Calculated properties

Compound	Case	Method	Remark	Result
adsorbed 4-atom Sb cluster on hydroxylated monoclinic-phase HfO2(-111) carrying 2.3 terminal and 2.3 bridging OH per nm²	without surface reaction	rev-vdW-DF2	the same calculation in r2SCAN+rVV10 missed its lab check; the flat form isn't level	total energy difference, heaped or upright configuration minus flat-lying configuration -0.90 eV
a-InGaZnO (In:Ga:Zn = 4:2:3)	In atom (neighbours O at 2.13, 2.17, 2.17, 2.18 and 2.26 Å; H at 2.13 Å; nearest metal In at 2.92 Å; 2.03 Å from the defect) at an O vacancy holding one H (charge 0; as H on metal; the missing O was bonded to 3 In; nearest metals In at 2.0 Å, In at 2.0 Å, In at 2.3 Å, Zn at 2.8 Å and Zn at 3.0 Å)	LAK on r2SCAN geometries	a learned potential made the glass; it may ionize in a larger cell; this form is never the stable one in HSE06	l = 0 component of the spin population in the atom's PAW augmentation sphere 0.003 electrons; p-orbital spin population in the atom's PAW sphere 0.005 electrons; d-orbital spin population in the atom's PAW sphere 0.004 electrons
SiO2(101) (α-cristobalite, 4.9 single silanols/nm²)	band of the antisymmetric Si-O stretch of O bonded to two Si (one mode per cell) at the reacting site before the step O-SiMe3* + BCl3 → O-BCl2* + SiMe3Cl (earlier: SiMe3(NMe2) binds at O-H and loses NMe2 as HNMe2), 1.6 nm² supercell	r2SCAN+rVV10	-	mean bond distance of the stretching bonds 1.626 angstrom; bond-parallel Cartesian force constant k_∥ between the two bonded atoms 25.6 eV/Å²
baddeleyite (ZrO2)	Ta–Al complex (Ta_{Zr}–Al_{Zr}), lowest-energy structure taken separately for each charge	DD-r2SCAN	not checked against measurements	defect relaxation volume in charge state -1 at E_F = E_VBM -5.3 Å^3; relaxation volume of the defect with charge -1, electron chemical potential at the CBM -5.6 Å^3